At the DFT (r2SCAN) level, Sc3CuC2 (No. 194) shows a formation energy of -0.42 eV per atom.
At the r2SCAN+rVV10 level, Cs3AuTe2 (R-3c) shows a formation energy of -1.02 eV per atom.
At the r2SCAN+U+rVV10 level, Tl2MnAcCl8 (No. 2) shows a formation energy of -1.70 eV per atom.
At the r2SCAN+rVV10 level, Ba2OSe (No. 36) shows a formation energy of -2.47 eV per atom.
According to r2SCAN+rVV10, C14H15BrClN3O3 (No. 2) has a formation energy of -0.18 eV per atom.
According to DFT (r2SCAN), Cr2IrC (No. 160) has a formation energy of -0.07 eV per atom.
At the DFT (r2SCAN) level, MgIr8 (No. 139) shows a formation energy of -0.04 eV per atom.
At the DFT (r2SCAN) level, Ba2Pt5Si4 (C2/m) shows a formation energy of -0.89 eV per atom.
At the r2SCAN+rVV10 level, RbCdSbBr6 (No. 149) shows a formation energy of -1.07 eV per atom.
According to r2SCAN+rVV10, Hg2Cr2TaSe6 (No. 12) has a formation energy of -0.60 eV per atom.
At the r2SCAN+U level, CsRbPuBr6 (No. 9) shows a formation energy of -1.86 eV per atom.
At the r2SCAN+rVV10 level, Tb5CoSb2 (No. 62) shows a formation energy of -0.82 eV per atom.